Simulation summary

formula  system  functional  remark  result
5-layer stack of WSe2 in AbA BaB CbC BaB AbA stacking  site order: bottom to top, uppercase = anion  HSE06-D3(BJ) on r2SCAN+rVV10 geometries  not checked against measurements  dipole potential step (upper vacuum relative to lower vacuum) -0.1 mV; out-of-plane dipole moment per unit area P_2D (positive upward) -0.001 pC/m
H/GaN(0001), with the reaction site excluded from the H coverage  reaction NH3(g) + CH3* → NH2* + CH4(g) (exchange with a surface group; the molecule's H atom bonds to the surface group's C atom, and the rest of the molecule stays on the surface) at a surface Sc atom next to Ga, three-quarters of the surface atoms H-terminated, an adjacent Ga among them, A = 1.05 nm² per cell  ωB97M-V//r2SCAN+rVV10  not checked against measurements  forward reaction barrier from the adsorbed state 0.62 eV; TS energy vs. separated reactants -1.43 eV; activation energy of the reverse reaction starting from the adsorbed products 1.14 eV